DFT (r2SCAN) gives ordered Ba0.5Sr0.5Pt2 (No. 216) an absorption of a small sphere in water (400 to 700 nm) of 20 μm²/μm³ and an absorption of a small sphere in water (700 to 1350 nm) of 4.9 μm²/μm³. DFT (r2SCAN) gives Cd3IO6 (No. 148) a mean Bader basin volume (Cd) of 15.7 Å³, a mean Bader basin volume (I) of 10.8 Å³ and a mean Bader basin volume (O) of 13.9 Å³.